Relaxed structures from a DFT study of the aqueous oxidation of the Si-Si bond of SiH2(NH2)-SiH3 (a cluster model of silicon-rich nitride) by HO2⁻; 3 further explicit waters, multistep oxidation

They can include metastable forms and fragments. Learned potentials proposed many of the starting structures.

The reactants' complex (14 H, 1 N, 5 O and 2 Si atoms, charge -1, singlet), relaxed in B3LYP-D4 in a continuum of water:
22
pbc="F F F"
N 1.45 -0.276 1.448
Si 1.242 -2.005 1.37
Si -0.677 -2.489 0.106
O -0.184 1.399 -1.007
O 1.2 0.924 -1.089
O -1.249 1.286 1.409
O -1.409 0.287 -3.027
O 0.034 3.998 -1.142
H 2.304 0.059 1.898
H 0.651 0.255 1.809
H 1.118 -2.668 2.702
H 2.45 -2.571 0.716
H -0.494 -2.115 -1.32
H -1.857 -1.754 0.637
H -0.967 -3.947 0.175
H -1.407 -0.663 -2.843
H -0.834 1.289 0.491
H -1.84 0.519 1.411
H -0.929 0.701 -2.235
H 1.338 0.484 -0.206
H 0.106 4.3 -0.225
H -0.049 2.989 -1.077

The products' complex (14 H, 1 N, 5 O and 2 Si atoms, charge -1, singlet), relaxed in B3LYP-D4 in a continuum of water:
22
pbc="F F F"
N 0.409 -1.922 -1.907
Si 1.765 -1.386 -0.968
Si -0.351 0.178 2.839
O 1.492 0.105 -0.341
O -0.454 0.474 1.256
O -1.415 2.66 0.152
O -1.93 -1.112 -0.366
O 0.517 2.281 -1.857
H 0.25 -1.471 -2.81
H 0.304 -2.931 -2.021
H 3.017 -1.244 -1.754
H 1.942 -2.417 0.086
H -1.178 -0.996 3.258
H 1.049 -0.121 3.271
H -0.815 1.333 3.669
H 0.716 0.235 0.328
H -2.315 2.453 -0.14
H -1.094 1.826 0.617
H -1.194 -1.433 -0.937
H -1.46 -0.523 0.281
H 0.954 1.515 -1.427
H -0.209 2.496 -1.23

An intermediate (14 H, 1 N, 5 O and 2 Si atoms, charge -1, singlet), relaxed in B3LYP-D4 in a continuum of water:
22
pbc="F F F"
N 0.031 -1.58 0.576
Si 1.27 -0.422 1.104
Si 0.717 1.754 1.882
O 1.327 0.369 -0.586
O 1.805 -0.533 -1.648
O -2.419 -0.289 0.603
O -0.593 -0.945 -3.005
O -1.165 1.199 -1.403
H -0.052 -2.421 1.145
H 0.033 -1.847 -0.408
H 1.121 -0.893 2.592
H 2.725 -0.786 1.015
H -0.626 1.705 2.542
H 0.679 2.944 0.978
H 1.675 2.107 2.977
H 0.982 -0.717 -2.166
H -2.489 0.206 1.433
H -1.543 -0.782 0.669
H -0.547 -0.707 -3.944
H -0.961 -0.146 -2.552
H -0.245 1.006 -1.092
H -1.727 0.778 -0.712

An intermediate (14 H, 1 N, 5 O and 2 Si atoms, charge -1, singlet), relaxed in B3LYP-D4 in a continuum of water:
22
pbc="F F F"
N 0.925 -2.378 -0.441
Si 1.016 -2.092 1.294
Si -0.225 -0.218 1.96
O -0.693 0.159 0.032
O -1.431 -0.916 -0.618
O 1.314 0.846 -1.592
O -0.091 3.233 -2.158
O -2.133 2.355 -0.426
H 2.083 0.99 -1.021
H 1.114 -3.33 -0.758
H 2.429 -1.968 1.777
H 0.483 -3.332 1.927
H 0.332 1.166 1.821
H 0.193 -0.391 3.452
H -1.688 -0.406 2.199
H -2.943 2.077 -0.879
H -0.712 -1.602 -0.716
H 0.586 0.558 -0.968
H -0.868 3.022 -1.594
H 0.491 2.452 -2.027
H -1.637 1.507 -0.232
H 1.455 -1.732 -1.029

An intermediate (14 H, 1 N, 5 O and 2 Si atoms, charge -1, singlet), relaxed in B3LYP-D4 in a continuum of water:
22
pbc="F F F"
N 0.633 0.738 0.323
Si -0.958 0.947 1.083
Si -1.101 3.328 0.31
O 1.553 -0.514 -2.598
O 0.264 0.058 -2.281
O -0.872 -0.795 1.599
O 1.245 -3.023 -1.698
O 0.666 -2.837 0.935
H 1.197 -0.046 0.656
H 0.381 0.336 -1.308
H -2.233 0.708 0.319
H -1.174 1.428 2.492
H -0.084 4.342 0.782
H -1.146 3.603 -1.175
H -2.4 3.934 0.785
H 0.487 -3.466 -2.108
H 1.446 -1.461 -2.298
H -1.699 -1.092 2.004
H 1.222 1.566 0.255
H 1.016 -2.955 -0.733
H 1.469 -2.744 1.469
H 0.089 -2.055 1.187

An intermediate (14 H, 1 N, 5 O and 2 Si atoms, charge -1, singlet), relaxed in B3LYP-D4 in a continuum of water:
22
pbc="F F F"
N -0.922 1.589 0.603
Si 0.815 0.68 -0.021
Si 2.938 -0.319 -0.643
O 0.529 -1.275 1.949
O 0.091 -0.95 0.601
O -0.073 0.317 -1.514
O -2.771 -0.1 -1.67
O -2.529 -1.468 0.786
H -1.522 0.98 1.166
H -1.491 1.926 -0.178
H 1.262 2.077 -0.458
H 1.324 0.902 1.437
H 3.323 -1.591 0.064
H 4.089 0.604 -0.339
H 3.159 -0.668 -2.093
H -1.797 0.082 -1.672
H 0.987 -0.435 2.198
H 0.337 -0.396 -2.022
H -0.692 2.402 1.18
H -2.879 -0.618 -0.845
H -2.63 -2.431 0.76
H -1.546 -1.308 0.712

An intermediate (14 H, 1 N, 5 O and 2 Si atoms, charge -1, singlet), relaxed in B3LYP-D4 in a continuum of water:
22
pbc="F F F"
N -0.745 -2.69 -1.335
Si 0.706 -1.305 -0.194
Si -0.095 0.299 -1.711
O 0.537 1.037 2.82
O -0.317 1.939 2.036
O 1.758 -0.352 0.82
O 1.361 3.399 0.702
O -2.477 0.603 1.532
H -0.537 -2.804 -2.331
H -0.668 -3.618 -0.911
H -0.157 -1.75 0.921
H 1.676 -2.29 -0.738
H -1.534 0.598 -1.455
H -0.002 -0.191 -3.115
H 0.645 1.59 -1.639
H 1.503 2.931 -0.133
H 1.01 0.525 2.116
H 2.432 0.181 0.371
H -1.73 -2.419 -1.264
H 0.694 2.819 1.211
H -1.615 1.121 1.708
H -2.445 0.379 0.591

An intermediate (14 H, 1 N, 5 O and 2 Si atoms, charge -1, singlet), relaxed in B3LYP-D4 in a continuum of water:
22
pbc="F F F"
N -1.478 -0.987 -2.734
Si -0.269 -0.697 -0.837
Si -2.29 -1.221 0.247
O 0.605 -0.493 0.656
O 1.998 -0.11 0.355
O 1.975 2.482 0.224
O 3.02 -0.158 2.75
O -0.053 1.739 2.101
H -0.85 -0.814 -3.523
H -1.852 -1.932 -2.859
H -0.086 0.652 -1.429
H 0.541 -1.777 -1.456
H -2.206 -1.199 1.733
H -3.361 -0.264 -0.153
H -2.762 -2.578 -0.152
H -2.263 -0.337 -2.839
H 1.978 1.458 0.225
H 1.574 2.731 -0.621
H 2.511 0.502 3.242
H 2.622 -0.14 1.814
H 0.571 2.285 1.581
H 0.076 0.857 1.674
